formula & symmetry & method & Re(ε) at 633 nm & imaginary part of the relative permittivity at 633 nm \\
\hline
Mg3Zn5 & Cmmm & r2SCAN meta-GGA & -39 & 21 \\
GdCd$_{3}$ & #194 & r2SCAN meta-GGA & -5.3 & 15 \\
NbPt$_{4}$Zn$_{3}$ & #123 & r2SCAN meta-GGA & -5.8 & 22 \\
Y2Au4GaAl3 & P-4m2 & r2SCAN meta-GGA & -3.9 & 12 \\
Ti6GeC3 & P21/m & r2SCAN meta-GGA & 2.2 & 16 \\
MgRhPdAl & #216 & r2SCAN meta-GGA & -5.3 & 13 \\
SrIrAl$_{4}$ & #63 & r2SCAN meta-GGA & -8.7 & 15 \\
Pt$_{3}$Ge$_{2}$Si$_{2}$ & #12 & r2SCAN meta-GGA & 2.1 & 22 \\